First-principles data

Crystal & System & Functional & Remark & Result \\
\hline
dissociation step *CCHCHCHCCHO → *CCHCHCHC + *HCO on the (211) facet of Ir & - & rev-vdW-DF2 & not checked against measurements & reaction energy relative to isolated adsorbed species, without coadsorbate interactions -0.65 eV \\
SiO2 on Si(001) (model 3) & O atom (bonded to 1 H at 1.05 Å and 2 Si at 1.72 Å; bonded to the added H; 4.2 Å into the amorphous SiO2 from the interface) at interstitial H (charge +1; 4.8 Å into the amorphous SiO2 from the interface) in a stack & HSE06 ΔSCF & atoms' shifts narrowly missed their lab check; one small model of the interface & ΔBE (O 1s, same atom, with defect minus without) 3.17 eV \\
initially bare Ru(0001), after adsorbing 7.9 Cl per nm² & reaction 1/2 Cl2(g) → Cl(surface), 0.76 nm² cell & rev-vdW-DF2//r2SCAN+rVV10 & r2SCAN+rVV10 missed its lab check & average reaction energy from zero to this coverage -2.23 eV; average ΔE of reaction over the coverage range from 5.3 per nm² to the present coverage -1.54 eV \\
gas-phase reaction Si(OtBu)4 + NH3 → Si(NH2)(OtBu)3 + tBuOH & - & ωB97M-V//PBE0-D3(BJ) & not checked against measurements; the barrier from the reactants' complex may be much higher & one-step enthalpic barrier at 298 K, measured from the isolated reactants 164.3 kJ mol⁻¹; ΔG^‡ at 298 K, 1 bar for one step, referenced to isolated reactants 211 kJ mol⁻¹; ΔG^‡ at 500 K, 1 bar for one step, referenced to isolated reactants 242 kJ mol⁻¹; ΔG^‡ at 700 K, 1 bar for one step, referenced to isolated reactants 272 kJ mol⁻¹ \\